Cd4MgBeS2Se4 in Cm
functional: SCAN+rVV10
remark: doubtful: it includes the strain energy of another functional's geometry
alloy formation enthalpy from the P3m1 parent compounds Cd2BeSSe2 and Cd2MgSSe2: -1.358 meV per atom